First-principles data

According to ωB97M-V//r²SCAN+rVV10, the etch reaction AlF3(s) + 2 NH3(g) → AlF3(NH3)2(g) of bulk AlF3 (R-3c) (remark: only r2SCAN+rVV10 has a lab check's verdict) has an overall ΔE per removed atom of 0.54 eV.

According to RPBE//r²SCAN+rVV10, the reaction Zn* + 2 F* + 2 SiH4(g) → Zn vacancy + ZnH2(g) + 2 SiH3F(g) at a top Zn atom (originally bonded to 5 F) on ZnF₂(110) surface (1.65 nm² surface cell) (remark: r2SCAN+rVV10 missed its lab check on which materials etch) has an overall ΔE per removed atom of 0.75 eV.

According to r²SCAN+rVV10, the reaction Cu* + Cl* + CNCH3(g) → Cu vacancy + CuCl(CNCH3)(g) at a top Cu atom (originally bonded to 3 Cl) on CuCl(110) (1.60 nm² cell) (remark: not checked against measurements; the whole slab distorted, so it may not be the real surface) has an overall ΔE per removed atom of 0.49 eV.

According to RPBE//r²SCAN+rVV10, the reaction Ga* + 3 F* + THF(g) → Ga vacancy + GaF3(THF)(g) at a top Ga atom (originally bonded to 3 F and 2 O) on fluorinated β-Ga₂O₃(010) with 11.6 F/nm² (1.37 nm² surface cell) (remark: not checked against measurements; the surface is metastable, as it has a lower form) has an overall ΔE per removed atom of 1.33 eV.

According to r²SCAN+rVV10, the etch reaction LaF3(s) + 2 CH3OH(g) → LaF(OCH3)2(g) + 2 HF(g) of bulk LaF3 (P-3c1) has an overall ΔE per removed atom of 5.87 eV.

According to r²SCAN+rVV10, the reaction Hf* + 4 F* + CH3COOH(g) → Hf vacancy + HfF3(CH3COO)(g) + HF(g) at a top Hf atom (originally bonded to 6 F) on HfF4(100) (1.52 nm² cell) (remark: this method missed its lab check on which materials etch) has an overall ΔE per removed atom of 3.70 eV.

According to r²SCAN+rVV10, the reaction Hf* + 4 Cl* + H(Me2amd)(g) → Hf vacancy + HfCl3(Me2amd)(g) + HCl(g) (Me2amd = N,N'-dimethylacetamidinate) at a top Hf atom (originally bonded to 4 O and 3 Cl) on chlorine-terminated m-HfO₂(-111) with a Cl surface density of 9.2 nm⁻² (1.31 nm² surface cell) (remark: this method missed its lab check on which materials etch; includes the strain of a crowded layer; may include a rearrangement of the surface) has an overall ΔE per removed atom of 1.45 eV.

According to r²SCAN+rVV10, the etch reaction NiCl2(s) + Htfac(g) → NiCl(tfac)(g) + HCl(g) (tfac = trifluoroacetylacetonate) of solid NiCl₂ (R-3m) has an overall ΔE per removed atom of 2.35 eV.

According to RPBE//r²SCAN+rVV10, the reaction Ir* + Hhfac(g) → Ir(hfac)(g) + 0.5 H2(g) at the added Ir atom (originally bonded to 3 Ir) on Ir(111) (one adatom) (1.59 nm² surface cell) (remark: not checked against measurements; its electronic state is in doubt) has an overall ΔE per removed atom of 3.01 eV.

At the RPBE//r²SCAN+rVV10 level, the reaction Al* + 3 F* + en(g) → Al vacancy + AlF3(en)(g) (en = ethylenediamine) at a top Al atom (originally bonded to 3 O and 3 F) on surface-fluorinated α-Al₂O₃(0001), 15.3 F nm⁻² (1.37 nm² surface cell) (remark: not checked against measurements) shows an overall ΔE per removed atom of 0.91 eV.

According to r²SCAN+rVV10, the etch reaction 1/2 In2O3(s) + 3 CH3SH(g) → In(SCH3)3(g) + 1.5 H2O(g) of solid In₂O₃ (Ia-3) has an overall ΔE per removed atom of 0.80 eV.

According to r²SCAN+rVV10, the reaction Sn* + 4 F* + 2 Al(CH3)3(g) → Sn vacancy + SnF2(CH3)2(g) + 2 AlF(CH3)2(g) at a top Sn atom (originally bonded to 6 F) on SnF₄(001) surface (1.65 nm² surface cell) (remark: this method missed its lab check on which materials etch) has an overall ΔE per removed atom of 1.30 eV.